{"formula": "CdHgS2 (cadmium mercury sulfide)", "sg": "Pmc21", "case": "(0 1 0) face, thickness t = 14.3 Å", "xc": "r2SCAN", "surface energy γ [J m-2]": 0.23}
{"formula": "InGa2As2Sb (1 0 0)", "sg": "I-4m2", "case": "thickness t = 10.5 Å", "xc": "HSE12", "remark": "doubtful: it includes the strain energy of another functional's geometry", "surface energy γ [J m-2]": 0.57}
{"formula": "Sc5Co4Ga", "sg": "P4/mmm", "case": "(110) surface, 4.4 Å film", "xc": "PET-OMat-S (machine-learned potential)", "surface energy γ [J m-2]": 1.34}
{"formula": "Sc2Co3Si", "sg": "P63/mmc", "case": "(10-10) surface, 12.9 Å film", "xc": "HSE06", "remark": "doubtful: it includes the strain energy of another functional's geometry", "surface energy γ [J m-2]": 2.18}